{"compound": "acidic W–O hydrolysis (cluster: WO2(OH)-OWO2OH, model for: WO3, etchant: aq. H3O⁺)", "system": "1 further explicit water, etchant at 1 mol/L, hydrolysis", "method": "ωB97M-V/SMD//B3LYP-D4", "remark": "this method missed its lab check; in ωB97M-V/SMD it lies below a neighboring minimum, so is no barrier from that side; includes the metal's uptake of water; the metal may hold too few waters; with so few waters the separated reactants lie too high, so the etchant seems too reactive; forms with a further bridge, which can be much lower, were left out", "ΔG‡ (W–O cleavage, 25 °C, vs. separated reactants) [kJ mol⁻¹]": 42.9}
{"compound": "aqueous oxidation of the Ge-Ge bond of GeH-Ge at a corner of a ten-atom cage cut from germanium and capped with H, as on a (111) face (a cluster model of germanium) by H2O2", "system": "3 further explicit waters, etchant at 1 mol/L, one-step oxidation", "method": "ωB97M-V/C-PCM//B3LYP-D4", "remark": "this method missed its lab check; probably too high, as this functional overestimates saddles with a long O-O bond", "Gibbs energy barrier ΔG‡ from separated reactants, Ge-Ge and O-O rupture with 2 Ge-O bonds formed and 4 H transfers, 25 °C [kJ mol⁻¹]": 179.2}
{"compound": "hydrolysis of TaO(OH)2–OTaO(OH)2 (a cluster mimicking Ta2O5) at the Ta–O bond promoted by NH3(aq)", "system": "3 further explicit waters, etchant at 1 mol/L, hydrolysis", "method": "ωB97M-V/C-PCM//B3LYP-D4", "remark": "this method missed its lab check; no saddle was found, so a constrained structure stands in for it; includes the metal's uptake of water; the metal may hold too few waters; forms with a further bridge, which can be much lower, were left out", "ΔG‡ (Ta–O cleavage, 25 °C, vs. separated reactants) [kJ mol⁻¹]": -87.4}